| formula | symmetry | method | remark | E$_{form}$ [eV atom⁻¹] |
|---|---|---|---|---|
| ordered WS$_{0.5}$Te$_{1.5}$ | P$\bar{3}$m1, #164 | LDA | doubtful: it includes the strain energy of another functional's geometry | -0.28 |
| Nb4C3N | P4/mmm | r2SCAN | - | -0.80 |
| AgSrBa$_{2}$ | P4/mmm, #123 | PBEsol | - | -0.11 |
| Ga$_{7}$As$_{6}$Sb | I$\bar{4}$m2, #119 | PET-MAD-S 1.6+D3(BJ) (machine-learned potential) | - | -0.40 |
| Zn$_{2}$CdSTe$_{2}$ | I$\bar{4}$m2, #119 | vdW-DF-C09 | - | -0.43 |
| Pb$_{3}$Sn$_{3}$S$_{2}$Se$_{4}$ | C2, #5 | optB86b-vdW | doubtful: it includes the strain energy of another functional's geometry | -0.55 |
| Ga$_{4}$N$_{3}$As | Pmm2, #25 | r²SCAN+SOC | doubtful: it includes the strain energy of another functional's geometry | -0.36 |
| LiKCsP | R3m, #160 | PBEsol | - | -0.32 |
| Al$_{2}$InScN$_{4}$ | P2/m, #10 | HSE06 | - | -1.04 |
| PbHg$_{3}$Se$_{4}$ | P$\bar{4}$3m, #215 | PBEsol | - | -0.19 |
| GdAsO4 | I41/amd | HSE06 | - | -2.46 |
| ZnAgYLa | F$\bar{4}$3m, #216 | AM05 | - | -0.21 |